NbRhPd2 in I4/mmm by r2SCAN -> minimum Nb–Rh interatomic distance 2.72 Å, nearest-neighbour Pd–Pd distance 2.72 Å
Lu4NiGa12 in Im-3m by r2SCAN -> minimum Ni–Ga interatomic distance 2.41 Å, nearest-neighbour Ga–Ga distance 2.75 Å, minimum Lu–Ga interatomic distance 2.97 Å